Calculated properties

Formula	Space group	Case	Method	Calculated band gap [eV]
orthorhombic LaYCo2	Amm2	(010) slab, slab thickness = 10.0 Å	HSE06 hybrid DFT	0.00
Cs2Ge3Te5	C2/m	(010) surface, 4.3 Å film	HISS	1.16
YInBi2	-	(110) surface slab, thickness of about 9 Å, with substitution of the outermost Y by Lu	HSE06 hybrid DFT	0.00
tetragonal Sr3Au2Sn	P4/mmm	(101) slab, slab thickness = 10.8 Å	r2SCAN meta-GGA	0.00
rhombohedral Sc4PdNi2Zn	R-3m	(10-10) slab, slab thickness = 6.5 Å	HSEsol	0.00
monoclinic MgCdZnTe3	C2	-	r2SCAN meta-GGA	1.78
monoclinic SrGeSe3	C2/m	(001) slab, slab thickness = 14.1 Å	HSE06 hybrid DFT	2.35
tetragonal MnAg3Se4	I-42m	(100) slab, slab thickness = 11.7 Å	HSE06 hybrid DFT	0.00